Formula  Symmetry  System  Functional  Remark  Calculated energy band gap [eV]  experiment
Sr2ZrPbO6  Pmm2  -  HSE06 hybrid DFT  -  2.3  -
ZrTi3O8  P1  -  DFT-LDA  -  2.2  -
ordered Li0.5Cs0.5Br  P4/mmm  -  HSE06@PBE  -  3.7  -
CuCdGe2O6  R3  -  r2SCAN+D3(BJ)  -  0.0  -
ordered TiSi0.5Ge0.5  Pmmm  at 10 gigapascals  optB88-vdW  -  0.0  -
Si2CGe  R3m  biaxially strained by +1.5% in the (0001) plane  DFT (PBEsol)  -  0.0  -
AuTlAsCl  P3m1  at 1 gigapascals  rev-vdW-DF2  -  0.0  -
AgZr2  Cmcm  -  DFT (PBE)  -  0.0  -
ordered Ge0.25Si0.75O2  P3  at 1.5 gigapascals  r2SCAN+D3(BJ)  -  5.5  -
CuSnO3  R32  -  HSE06+D3(BJ)  -  0.0  -
HfZrSi2O8  I-4m2  -  r2SCAN meta-GGA  -  5.3  -
ordered SnS0.4Se0.6  C2/m  using the Pb5S2Se3 cell parameters  WC  -  0.0  -
Ca4GeBr4  P-43m  -  PBE0  -  1.6  -
CrTiN2  P6_3/mmc  -  DFT (PBEsol)  -  0.0  -
Cu2O  Pn-3m  uniaxial strain ε = +3% along [110]  GW (G0W0@PBE)  -  1.0  unstrained Cu2O (Pn-3m): band gap = 2.17 eV
ordered W0.5Mo0.5O3  P4mm  -  r2SCAN meta-GGA  -  0.5  -
BiSbSe3  -  2D form  HSE06@PBE  -  1.1  -
HfSSe  P3m1  -  GW (G0W0@PBE)  -  1.4  -
CaPbTi2O6  P4/mmm  at 8 GPa  GW (G0W0@PBE)  -  3.1  -
ScAlP2  P3m1  at 4 GPa  DFT (PBE)  -  1.6  -
Mo9PtTiCu  P4mm  using the Mo9PtNiCu cell parameters  DFT (PBE)  -  0.0  -
In5P2As2Sb  I-4m2  -  HSE06+D3(BJ)  -  0.6  -
MnTe  P63/mmc  at 16 GPa  revTPSS  doubtful  0.0  MnTe (NiAs type, P63/mmc) at ambient pressure: band gap = 1.27 eV
Ca2TiSnO6  P4/mmm  at 3 GPa  DFT (PBEsol)  -  1.9  -
MgEu  Pm-3m  uniaxial strain ε = -3% along [001]  DFT (PBE)  -  0.0  -
ordered Hf0.5Ti0.5O2  Pmmn  -  GW (G0W0@PBE)  -  3.7  Hf0.5Ti0.5O2 (orthorhombic, Pbcn): optical gap = 3.42 eV (film, annealed, indirect allowed transition, XPS Hf:Ti 0.38:0.62, optical absorption)
In3Ga2P3As2  Imm2  biaxially strained by +0.75% in the (010) plane  HSE06 hybrid DFT  -  1.3  -
H2ZnO2  -  sheet, +0.5% biaxial strain in its plane  r2SCAN meta-GGA  -  3.0  -
HfZr2CN2  C2/c  -  DFT (PBEsol)  -  0.0  -
Ca2AsCl  P3m1  -  GW (G0W0@PBE)  -  2.6  -
chalcopyrite BeSiN2  -  uniaxial strain ε = +2.4% along [001]  DFT (PBEsol)  -  3.4  -
InGa2P2As  Imm2  uniaxial strain ε = +1.2% along [100]  HSE06@PBE  -  1.5  -